Calculated properties

Q: What does SevenNet-l3i5+D3(BJ) (machine-learned potential) give for tetragonal Li₂TaNbO₆ (P4mm, No. 99)?
A: The minimum optical phonon frequency ω_min at the Γ point (imaginary modes negative) is 51.78 cm-1.

Task: estimate the MACE-MPA-0 (machine-learned potential) result for monoclinic Si₃GeSn₂ (Cm, No. 8).
Answer: minimum optical phonon frequency ω_min at the Γ point (imaginary modes negative) 50.04 cm-1

Q: What does DFT-PBE give for trigonal Ge₂C (P-3m1, No. 164)?
A: The minimum optical phonon frequency ω_min at the Γ point (imaginary modes negative) is 67.10 cm-1.

Q: What does PBE+D3(BJ) give for monoclinic indium monoselenide (+1.5% axial strain in the [010] direction)?
A: The minimum optical phonon frequency ω_min at the Γ point (imaginary modes negative) is 49.80 cm-1.

Q: What does PET-OMAD-S (machine-learned potential) give for trigonal ordered Ge₀.₇₅Si₀.₂₅ (P-3m1, No. 164) ((11-20)-plane biaxial strain: +2%)?
A: The minimum optical phonon frequency ω_min at the Γ point (imaginary modes negative) is 50.36 cm-1.

Q: What does DFT-PBEsol give for trigonal MoSnSi (P3₂12, No. 153) ((0001)-plane biaxial strain: -1%)?
A: The minimum optical phonon frequency ω_min at the Γ point (imaginary modes negative) is 108.3 cm-1.

Task: estimate the DFT-PBEsol result for hcp rhodium (P6₃/mmc, No. 194) (at a pressure of 3 GPa).
Answer: minimum optical phonon frequency ω_min at the Γ point (imaginary modes negative) 162.1 cm-1

Q: What does DFT-r2SCAN give for hexagonal MoSn₂ (P6₂22, No. 180) ((0001)-plane biaxial strain: +1.6%)?
A: The minimum optical phonon frequency ω_min at the Γ point (imaginary modes negative) is 82.95 cm-1.

Task: estimate the DFT-PBEsol result for cubic boron nitride (+1.5% axial strain in the [111] direction).
Answer: minimum optical phonon frequency ω_min at the Γ point (imaginary modes negative) 1005 cm-1

Task: estimate the PET-MAD-S 1.6+D3(BJ) (machine-learned potential) result for zinc-blende indium phosphide (-1% axial strain in the [111] direction).
Answer: minimum optical phonon frequency ω_min at the Γ point (imaginary modes negative) 298.9 cm-1

Q: What does revPBE+D3 give for trigonal Zn₃SSeTe (P3m1, No. 156)?
A: The minimum optical phonon frequency ω_min at the Γ point (imaginary modes negative) is 31.57 cm-1.

Task: estimate the DFT-PBE result for rhombohedral HgMgSeTe (R3m, No. 160).
Answer: minimum optical phonon frequency ω_min at the Γ point (imaginary modes negative) 32.35 cm-1